First-principles data

Ba8Ge2AsP (I4/mmm, No. 139)
functional: SCAN
remark: doubtful: it includes the strain energy of another functional's geometry
energy relative to the composition-weighted average of Ba4GeP and Ba4GeAs in their P4/mmm forms: 0.248 meV per atom